Simulation summary

Within DFT-PBE, monoclinic Cu2NiCoTi4 in P2_1/m (superlattice, 2/2 stacking) is found to have a calculated band gap of 0.00 eV.
Within rev-vdW-DF2, a two-dimensional crystal of GeSb2Se4 (untwisted bilayer, Se over a subsurface Se site of the other layer) (remark: doubtful) is found to have a work function of 5.80 eV.
orthorhombic W2Ta2TiZr in Pmma (superlattice, 1/1 stacking) was studied in DFT-PBE (remark: doubtful: it includes the strain energy of another functional's geometry), where its formation energy equals 0.16 eV per atom.
A two-dimensional crystal of CdI2 (cadmium iodide) was studied in DFT-HSE06, where its electron affinity equals 3.74 eV.
Within DFT-PBE, trigonal ZnHgCdSe3 in P3m1 is found to have a formation energy of -0.50 eV per atom.
A two-dimensional crystal of MoTe2 (molybdenum ditelluride) (bilayer, one layer rotated by 180°, Te directly above Mo) was studied in DFT (LDA), where its ionization energy equals 5.01 eV.
Within DFT-PBE, orthorhombic LaNiC2 (lanthanum nickel carbide) in Amm2 is found to have a density of states within about 0.4 eV of the Fermi level of 0.445 states/eV per atom.
Within r2SCAN+D3(BJ), a sheet of InTe (two layers, turned 180°, Te over In) is found to have an electron affinity of 4.05 eV.
A two-dimensional crystal of GeC (germanium carbide) was studied in DFT-PBEsol, where its electron affinity equals 2.47 eV.
Within HSE06@PBE, rhombohedral NbTaLi2O6 in R3 (superlattice, 2/2 stacking) is found to have a calculated band gap of 5.51 eV.
Within DFT (LDA), a two-dimensional crystal of WS2 (tungsten disulfide) (two monolayers in the same orientation, sulfur above tungsten) (remark: doubtful) is found to have an ionization energy of 5.51 eV.
Within SevenNet-0 (machine-learned potential), monoclinic Sn2Zr2S4SeTe3 in Pm (superlattice, 2/2 stacking) is found to have a shear modulus (Hill average) of 9.79 GPa, a Young's modulus (Hill average) of 25.69 GPa, a Poisson's ratio (Hill average) of 0.312, a longitudinal speed of sound in a polycrystal of 2.683 km/s, a transverse speed of sound in a polycrystal of 1.404 km/s and an elastic Debye temperature of 153.7 K.